Simulation summary

When Y5Mo2O12 [Pmn21] is calculated with r2SCAN+U, the mean on site force constant (Y) is 223 N/m, the mean on site force constant (Mo) is 486 N/m and the mean on site force constant (O) is 193 N/m.
We ran r²SCAN on CsHSO4 [P21/c] and found that its mean on site force constant (Cs) is 30 N/m, its mean on site force constant (H) is 206 N/m, its mean on site force constant (S) is 1259 N/m and its mean on site force constant (O) is 392 N/m.
We ran r²SCAN on MgSeO3 [Pnma] and found that its mean on site force constant (Mg) is 125 N/m, its mean on site force constant (Se) is 544 N/m and its mean on site force constant (O) is 223 N/m.
We ran r²SCAN on epsilon-Bi2O3 and found that its mean on site force constant (Bi) is 244 N/m and its mean on site force constant (O) is 161 N/m.
We ran r2SCAN+U on GaGeMoO6 [P42nm] and found that its mean on site force constant (Ga) is 257 N/m, its mean on site force constant (Ge) is 377 N/m, its mean on site force constant (Mo) is 527 N/m and its mean on site force constant (O) is 258 N/m.
We ran r²SCAN on Nb3B4 [Immm] and found that its mean on site force constant (Nb) is 313 N/m and its mean on site force constant (B) is 223 N/m.
We ran r2SCAN+U on AgMgCrF6 [P-31c] and found that its mean on site force constant (Ag) is 53 N/m, its mean on site force constant (Mg) is 193 N/m, its mean on site force constant (Cr) is 466 N/m and its mean on site force constant (F) is 131 N/m.
We ran r²SCAN on ZrGeSb [P4/nmm] and found that its mean on site force constant (Zr) is 174 N/m, its mean on site force constant (Ge) is 106 N/m and its mean on site force constant (Sb) is 115 N/m.
When clinoenstatite (MgSiO3) [P21/c] is calculated with r²SCAN, the mean on site force constant (Mg) is 177 N/m, the mean on site force constant (Si) is 745 N/m and the mean on site force constant (O) is 337 N/m.
When SrNi2Ge2 [I4/mmm] is calculated with r²SCAN, the mean on site force constant (Sr) is 82 N/m, the mean on site force constant (Ni) is 106 N/m and the mean on site force constant (Ge) is 134 N/m.
We ran r²SCAN on CaCrTeO6 [P-31c] and found that its mean on site force constant (Ca) is 101 N/m, its mean on site force constant (Cr) is 450 N/m, its mean on site force constant (Te) is 723 N/m and its mean on site force constant (O) is 238 N/m.
When MgPtTaO6 [P42nm] is calculated with r²SCAN, the mean on site force constant (Mg) is 153 N/m, the mean on site force constant (Pt) is 735 N/m, the mean on site force constant (Ta) is 256 N/m and the mean on site force constant (O) is 222 N/m.
When Y3In5O12 [Ia-3d] is calculated with r²SCAN, the mean on site force constant (Y) is 154 N/m, the mean on site force constant (In) is 314 N/m and the mean on site force constant (O) is 184 N/m.
We ran r2SCAN+rVV10 on Sr3SbN [P63/mmc] and found that its mean on site force constant (Sr) is 89 N/m, its mean on site force constant (Sb) is 48 N/m and its mean on site force constant (N) is 129 N/m.
We ran r2SCAN+U on Ba2La2Mn4O11 [Cmmm] and found that its mean on site force constant (Ba) is 105 N/m, its mean on site force constant (La) is 166 N/m, its mean on site force constant (Mn) is 310 N/m and its mean on site force constant (O) is 148 N/m.
We ran r²SCAN on Ba2Mg3H10 [C2/m] and found that its mean on site force constant (Ba) is 81 N/m, its mean on site force constant (Mg) is 120 N/m and its mean on site force constant (H) is 53 N/m.
We ran r²SCAN on SrCaN2 [C2/m] and found that its mean on site force constant (Sr) is 102 N/m, its mean on site force constant (Ca) is 128 N/m and its mean on site force constant (N) is 226 N/m.
We ran r²SCAN on aravaipaite (Pb3AlF9·H2O) [P-1] and found that its mean on site force constant (Pb) is 97 N/m, its mean on site force constant (Al) is 375 N/m, its mean on site force constant (O) is 553 N/m, its mean on site force constant (H) is 265 N/m and its mean on site force constant (F) is 96 N/m.
We ran r2SCAN+rVV10 on KTlO [C2/m] and found that its mean on site force constant (K) is 45 N/m, its mean on site force constant (Tl) is 101 N/m and its mean on site force constant (O) is 85 N/m.
We ran r²SCAN on Ca4Ru6O19 [I23] and found that its mean on site force constant (Ca) is 81 N/m, its mean on site force constant (Ru) is 520 N/m and its mean on site force constant (O) is 203 N/m.
We ran r²SCAN on MgCrO4 [C2/m] and found that its mean on site force constant (Mg) is 140 N/m, its mean on site force constant (Cr) is 1016 N/m and its mean on site force constant (O) is 284 N/m.
When Ba2ZnSnS5 [Cmc21] is calculated with r2SCAN+rVV10, the mean on site force constant (Ba) is 81 N/m, the mean on site force constant (Zn) is 107 N/m, the mean on site force constant (Sn) is 150 N/m and the mean on site force constant (S) is 101 N/m.
When PtSnS4 [P2/m] is calculated with r2SCAN+rVV10, the mean on site force constant (Pt) is 350 N/m, the mean on site force constant (Sn) is 196 N/m and the mean on site force constant (S) is 155 N/m.
When PbMn2SnO8 [Cmmm] is calculated with r2SCAN+U, the mean on site force constant (Pb) is 381 N/m, the mean on site force constant (Mn) is 373 N/m, the mean on site force constant (Sn) is 412 N/m and the mean on site force constant (O) is 222 N/m.